formula & space group & theory & remark & result \\
\hline
Pd₃Ag & I4/mmm & r2SCAN & - & spectral width of the indefinite-permittivity range 0.00 eV; interband ε_2 averaged over 800–2500 nm 52 \\
ZnGa₂SiAs₄ & I4̄2m & HSE06 & - & theoretical E_g 1.7 eV \\
LaPtGa₂Al & Imm2 & r2SCAN & metallic, and in good metals electrons carry most of the heat & κ_e (Wiedemann–Franz, 300 K) 27 W m⁻¹ K⁻¹; ratio of bulk modulus to shear modulus 2.16; P-wave velocity V_P 4.38 km/s; shear-wave speed c_s 2.34 km/s; Debye sound velocity v_D 2.62 km/s; Debye temp. 287 K; minimum lattice thermal conductivity κ_min 0.68 W m⁻¹ K⁻¹ \\
BaAgInP₂ & C2/m & r2SCAN+rVV10 & - & electron effective mass m_n* (density of states) 0.19 mₑ; conduction band effective density of states N_c at room temperature 2.1e+18 per cm³; CB1–CB2 separation 0.63 eV; m_h* 0.56 mₑ; m_h* (DOS) 0.95 mₑ; effective density of states in the valence band at room temperature 2.3e+19 per cm³ \\
Cs₃PuF₇ & Cm & r2SCAN+U & - & mean atomic volume 24 Å³/atom \\
CoMn(PO₄)₂ & P2₁/m & r2SCAN+U & - & stiffness coefficient c11 130 GPa; stiffness coefficient c12 14.0 GPa; stiffness coefficient c13 42.5 GPa; stiffness coefficient c22 191 GPa; stiffness coefficient c23 6.9 GPa; stiffness coefficient c33 154 GPa \\
TmScIn₂Te₄ & P2/m & r2SCAN+rVV10 & - & 5d-projected local density of states at the Fermi level per eV per thulium atom 0.12; 3d-projected local density of states at the Fermi level per eV per scandium atom 0.33; 5s-projected local density of states at the Fermi level per eV per indium atom 0.007; 5p-projected local density of states at the Fermi level per eV per indium atom 0.006; 5s-projected local density of states at the Fermi level per eV per tellurium atom 0.001; 5p-projected local density of states at the Fermi level per eV per tellurium atom 0.013 \\
Mg₂Rh₃Ge₂ & R3m & r2SCAN & - & absorptive part of the interband relative permittivity at 0.5 eV 51; absorptive part of the interband relative permittivity at 0.75 eV 31; absorptive part of the interband relative permittivity at 1 eV 19; absorptive part of the interband relative permittivity at 1.25 eV 13; absorptive part of the interband relative permittivity at 1.5 eV 22; absorptive part of the interband relative permittivity at 2 eV 18 \\
Cs2KCo(CN)6 & P21/c & r2SCAN & - & EFG V_zz (Cs) -3.09 ×10²¹ V/m²; electric field gradient asymmetry η at the cesium nucleus 0.62; abs(C_Q) for Cs 0.256 MHz; highest Cs NQR frequency 0.053 MHz; EFG V_zz (K) 0.47 ×10²¹ V/m²; electric field gradient asymmetry η at the potassium nucleus 0.96 \\
ordered TiI₀.₅Cl₂.₅ & Amm2 & r2SCAN+U+rVV10 & - & Ti 3d orbital occupancy per atom 2.5; normalized first moment of the occupied Ti 3d projected density of states about the VBM -2.70 eV; I 5p orbital occupancy per atom 5.2; normalized first moment of the occupied I 5p projected density of states about the VBM -1.80 eV; Cl 3p orbital occupancy per atom 5.4; normalized first moment of the occupied Cl 3p projected density of states about the VBM -3.46 eV \\
ordered Hf₀.₈₇₅Ti₀.₁₂₅O₂ & P1̄ & r2SCAN & - & stiffness coefficient c11 373 GPa; stiffness coefficient c12 168 GPa; stiffness coefficient c13 149 GPa; stiffness coefficient c22 360 GPa; stiffness coefficient c23 148 GPa; stiffness coefficient c33 256 GPa \\
Y₈Ag₂Zn & C2/m & r2SCAN & - & NN Y–Ag separation 2.86 Å; NN Y–Zn separation 3.03 Å \\
MnTa₂Se₅ & Cmcm & r2SCAN+rVV10 & - & resistivity × MFP, worst axis 305 ×10⁻¹⁶ Ω m²; transport spin polarization -6 % \\
Ba₃Ge₂Si₂ & C2/m & r2SCAN & - & theoretical E_g 0.0 eV \\
LaScZn₁₇ & R3m & r2SCAN & - & resistivity × MFP, worst axis 21.4 ×10⁻¹⁶ Ω m² \\
Hf5TiFe6 & Immm & r2SCAN & - & modulus of the Fe atomic spin moment with SO coupling 0.85 μB \\
Cs3AuS & Pnma & r2SCAN+rVV10 & - & Cs 5p orbital occupancy per atom 6.0; normalized first moment of the occupied Cs 5p projected density of states about the VBM -8.43 eV; Au 5d orbital occupancy per atom 10; normalized first moment of the occupied Au 5d projected density of states about the VBM -2.57 eV; S 3p orbital occupancy per atom 5.4; normalized first moment of the occupied S 3p projected density of states about the VBM -0.18 eV \\
Sc₂NiAs₂ & P6₃/mmc & r2SCAN & - & abs(C_Q) for Ni 6.33 MHz; highest Ni NQR frequency 3.17 MHz \\
W₂RhIr & Pmmm & r2SCAN & - & formation enthalpy -0.2 eV per atom \\
Na₂InAsTe₄ & P2/m & r2SCAN + spin-orbit coupling & - & electronic band gap at the r2SCAN+SOC level 0.19 eV \\
Rb₂CaCd₂Te₄ & C2/m & r2SCAN+rVV10 & - & energy separation between the two highest valence bands 0.08 eV \\
Hf₂Pt₂InBi & I4̄2d & r2SCAN shifted to the HSE06 gap + spin-orbit coupling & - & theoretical E_onset − E_g 0.40 eV; threshold energy for direct absorption of 10 per micrometer 1.75 eV; direct absorption coefficient at 589 nm 26 per μm; η_max of an ideal 0.5 μm thick solar cell (direct transitions only) 21.1 % \\
CoNi₅ & Cmmm & r2SCAN & - & incompressibility 218 GPa \\
PuWB₄ & Pbam & r2SCAN & - & B 2p orbital occupancy per atom 2.4; boron 2p band centre (filled states only, Fermi level at zero) -4.48 eV \\